L12 HfAl3 (space group Pm-3m); r2SCAN; volume per atom: 16.8 A^3/atom
cubic GaAl<sub>3</sub> (space group No. 221); r2SCAN; theoretical density: 3.88 g/cm3; formation energy with respect to competing phases: 57 meV per atom; cohesive energy E<sub>c</sub>: 3.35 eV per atom; D(E<sub>F</sub>): 0.42 per eV per atom
YOBr (space group C2/m); HSE06; theoretical smallest direct band-gap energy E<sub>g</sub>,dir: 5.62 eV
cubic magnesium hexafluorostannate (MgSnF<sub>6</sub>) (space group No. 225); r2SCAN; volume per atom: 15.3 A^3/atom